- w-AlN:B with B at 8.33% of cation sites, (0001) film, +1% biaxial strain, one Al$_{44}$B$_{4}$N$_{48}$ SQS: r2SCAN+rVV10 cell volume divided by the number of cation sites 20.19 Å3, unit-cell c/a ratio 1.578, mean internal coordinate u 0.3841, mean biaxial stress (tension positive) 4.8 GPa
- bare TiN(100) slab, MoO2Cl2 adsorbed on a full inhibitor layer of butanal (bound by butanal → C4H7O* + ½ H2; 5.6 per nm²), less one molecule per cell,, lateral cell area: 1.78 nm²: r2SCAN+rVV10 (remark: not checked against measurements) E$_{ads}$ of the molecule (negative = bound) -2.19 eV
- monoclinic ZnGaInO$_{4}$ (P2/m, no. 10), platinum on the gallium site (Pt$_{\mathrm{Ga}}$), Ga and Zn ordered in rows, charge +2, spin 1/2, about C1 symmetry, nucleus: Zn with 4 O at 1.94 to 2.10 Å, 3.51 Å from the atom with the most spin: hybrid DFT (HSE06) (remark: the isotropic part lacks core polarization) isotropic hyperfine coupling constant of ⁶⁷Zn -2.52 MHz, Zn-67 anisotropic HFCC A$_{dip}$ (A∥ = A$_{iso}$ + 2A_dip) 1.61 MHz
- β-Ga$_{2}$O$_{3}$:F (C2/m, [F] = 9.5×10²⁰ cm⁻³, on 1.67% of O sites), neutral dopant in a periodic supercell, site coordinated by 3 Ga (1 tetrahedral), undoped r2SCAN lattice parameters, C$_{s}$ site symmetry, without SOC: LAK on r2SCAN geometries (remark: the same calculation in HSE06 missed its lab check; another form is close in energy, and other methods may prefer it) m$_{opt}$,a of the pristine host under rigid-band electron doping to the same carrier concentration 0.436 m_e, Drude optical mass parallel to b for the undoped host bands rigidly filled with the same number of conduction electrons 0.425 m_e, optical mass m*$_{opt}$ normal to the ab plane (undoped host, rigid bands, same electron concentration) 0.419 m_e
- gaseous GaHMe2, name: hydridodimethylgallium: ωB97X-D3(BJ) zero-point energy 2.122 eV
- O vacancy with added F near the interface of amorphous HfO2 on monolayer WSe2, in the amorphous HfO$_{2}$, 2.0 Å away from interface 1: r2SCAN+rVV10 (remark: one site in one model; the defect moves or rebonds away from this site; includes a wider rearrangement of the stack; a lower structure may be missing; not checked against measurements) passivation reaction energy (negative if exothermic) exchanging atoms with F2 molecules (Fermi level at mid-gap of monolayer WSe2) -5.63 eV, passivation reaction energy (negative if exothermic) from HF, releasing 1/2 H2 (Fermi level at mid-gap of monolayer WSe2) -2.82 eV
- amorphous InGaZnO_x (In/Ga/Zn molar ratio 1/1/2), Zn atom (bonded to 4 O; 3.59 Å from the defect) at interstitial H (charge +1; as a hydroxyl; nearest metals Zn at 2.3 Å, Zn at 2.5 Å, Ga at 2.5 Å, In at 2.9 Å and Ga at 3.0 Å): DFT (r2SCAN) (remark: not checked against measurements; a learned potential made the glass; without the cell's charged background, about 0.2 eV higher per unit of positive charge; with the core hole its sign may differ) initial-state Zn 1s core-level shift (CLS) from the mean Zn binding energy in the defect-free film 0.06 eV, initial-state contribution to the Zn 1s binding energy shift, referenced to the same atom with no defect present 0.07 eV
- zinc-blende SiGe (F-43m), Ga on Si's site next to a vacancy of Si, an ordered alloy, net spin 0 μB at charge -1 and 1 μB at charge -2: DFT (r2SCAN) (remark: the same atoms are lower as another defect; the spin is unsure; the pair isn't bound at some charges; such values missed their lab check) E$_{rel}$ (q = -1, from the q = -2 geometry) 0.06 eV, Huang–Rhys factor for lattice relaxation after the charge-state change -2 → -1, evaluated in charge state -1 4.4, effective phonon energy ħΩ in charge state -1, along the -1/-2 configuration coordinate 13 meV, E$_{rel}$ (q = -2, from the q = -1 geometry) 0.07 eV, Huang–Rhys factor for lattice relaxation after the charge-state change -1 → -2, evaluated in charge state -2 5.2, effective phonon energy ħΩ in charge state -2, along the -1/-2 configuration coordinate 14 meV